Ca1 Cu2 Ge2 Sc1 (space group P-3m1), (11-20) surface plane, 4.2 Å film by DFT-LDA (remark: doubtful: it includes the strain energy of another functional's geometry) -> surface energy γ 1.44 J m⁻²
CdHg2S2Se (space group Cmc21), (010) surface, 7.3 Å film by r2SCAN+SOC (remark: doubtful: it includes the strain energy of another functional's geometry) -> surface energy γ 0.23 J m⁻²
Ir2 Ni1 (space group I4/mmm), (001) surface plane, 10.8 Å film by mBEEF (remark: doubtful: it includes the strain energy of another functional's geometry) -> surface energy γ 3.48 J m⁻²
Rh4NiSi2 (space group R-3m), (10-11) surface, 10.3 Å film by vdW-DF-C09 (remark: doubtful: it includes the strain energy of another functional's geometry) -> surface energy γ 2.68 J m⁻²
Al2 B1 Rh6 (space group Fm-3m), (111) surface plane, 9.0 Å film by MACE-MPA-0 (machine-learned potential) -> surface energy γ 1.96 J m⁻²
Au2 Cu8 Si1 (space group C2/m), (100) surface plane, 6.3 Å film by HSE (remark: doubtful: it includes the strain energy of another functional's geometry) -> surface energy γ 1.33 J m⁻²
LiC2HO2 (space group P-1), (010) surface plane, 14.1 Å film by r2SCAN+rVV10 (remark: doubtful: it includes the strain energy of another functional's geometry) -> surface energy γ 0.43 J m⁻²
Mo2 N3 (space group Cm), (010) surface plane, 12.8 Å film by optB88-vdW (remark: doubtful: it includes the strain energy of another functional's geometry) -> surface energy γ 2.55 J m⁻²
Al4 Cu1 Mo1 (space group P4/mmm), (101) surface plane, 10.1 Å film by GGA-PBEsol -> surface energy γ 1.45 J m⁻²
AuInSn (space group F-43m), (110) surface, 9.3 Å film by HSEsol+SOC (remark: doubtful: it includes the strain energy of another functional's geometry) -> surface energy γ 0.67 J m⁻²
Ge1 La3 S2 (space group Immm), (100) surface plane, 8.5 Å film by r²SCAN -> surface energy γ 1.16 J m⁻²
As1 Ga2 In2 P3 (space group P3m1), (11-20) surface plane, 10.1 Å film by r²SCAN -> surface energy γ 0.55 J m⁻²
C4 Nb2 Ti1 W1 (space group R3m), (11-20) surface plane, 6.2 Å film by PET-OMAD-S (machine-learned potential) -> surface energy γ 3.17 J m⁻²
TlCdSbBr6 (space group P312), (11-20) surface, 3.6 Å film by GGA-PBEsol -> surface energy γ 0.16 J m⁻²
OsGa2 (space group Fddd), (001) surface, 4.3 Å film by LAK (remark: doubtful: it includes the strain energy of another functional's geometry) -> surface energy γ 1.52 J m⁻²
Ge2 Pd2 Pt1 (space group Cmc2_1), (010) surface plane, 20.4 Å film by vdW-DF-cx (remark: doubtful: it includes the strain energy of another functional's geometry) -> surface energy γ 1.33 J m⁻²